When Ta4NbMo3C4 in Pm is calculated with LDA, the electronic density of states near the Fermi level (within about 0.4 eV) is 0.407 states/eV per atom.
We ran PBE on ordered K0.75Na0.25Ag2 in P3m1 and found that its electronic density of states near the Fermi level (within about 0.4 eV) is 0.285 states/eV per atom.
When ordered TaWSe3.5Te0.5 in P1 (uniaxial ε_[001] = +2.4%, ε⊥ = 0) is calculated with revTPSS (remark: doubtful), the electronic density of states near the Fermi level (within about 0.4 eV) is 0.476 states/eV per atom.
When monoclinic molybdenum ditelluride is calculated with LDA, the electronic density of states near the Fermi level (within about 0.4 eV) is 0.371 states/eV per atom.
We ran r2SCAN on PtPb4 in Ccce and found that its electronic density of states near the Fermi level (within about 0.4 eV) is 0.434 states/eV per atom.
When Co3Ni2Si10 in Immm ((100)-plane biaxial strain: -3%) is calculated with PBEsol (remark: doubtful: the k-mesh, or the interpolation on it, may be too coarse), the electronic density of states near the Fermi level (within about 0.4 eV) is 0.215 states/eV per atom.
When MnFeCoNi9 in Amm2 is calculated with LDA, the electronic density of states near the Fermi level (within about 0.4 eV) is 1.159 states/eV per atom, the spin polarization near EF is -42.68 % and the largest on-site spin moment is 3.009 μ_B.
When AuCu5Sn6 in P-3m1 ((10-10)-plane biaxial strain: -1.5%) is calculated with PBEsol, the electronic density of states near the Fermi level (within about 0.4 eV) is 0.320 states/eV per atom, the strain-induced change in total energy is 4.153 meV/atom and the mean in-plane stress σ∥ (positive = tensile) is -2.228 GPa.
We ran r2SCAN+D3(BJ) on Bi3Sb3Se4S2 in P3m1 (external pressure of 3 GPa) and found that its electronic density of states near the Fermi level (within about 0.4 eV) is 0.133 states/eV per atom.
When ordered Zr0.5Ti0.5H in Pm ((001)-plane biaxial strain: +0.75%) is calculated with PBE, the electronic density of states near the Fermi level (within about 0.4 eV) is 0.647 states/eV per atom, the strain-induced change in total energy is 0.742 meV/atom and the mean in-plane stress σ∥ (positive = tensile) is 1.516 GPa.
We ran revTPSS on TaVCN in P31m and found that its electronic density of states near the Fermi level (within about 0.4 eV) is 0.619 states/eV per atom.
When filled skutterudite LaFe4P12 ((001)-plane biaxial strain: +0.5%) is calculated with vdW-DF2 (remark: doubtful), the electronic density of states near the Fermi level (within about 0.4 eV) is 0.297 states/eV per atom.
We ran PBE on Ni2TeCS2 in P21 (-1% biaxial strain in the (001) plane) and found that its electronic density of states near the Fermi level (within about 0.4 eV) is 0.553 states/eV per atom, its strain-induced change in total energy is 1.510 meV/atom and its mean in-plane stress σ∥ (positive = tensile) is -1.468 GPa.
We ran LDA on Mo3ReTe8 in Pmm2 and found that its electronic density of states near the Fermi level (within about 0.4 eV) is 0.242 states/eV per atom.
When NbW3S8 in Pmm2 (-2.4% uniaxial strain parallel to [001]) is calculated with r2SCAN+rVV10, the electronic density of states near the Fermi level (within about 0.4 eV) is 0.221 states/eV per atom.
We ran vdW-DF-cx on Ti4Co7Ge3Si3 in R3m and found that its electronic density of states near the Fermi level (within about 0.4 eV) is 0.728 states/eV per atom.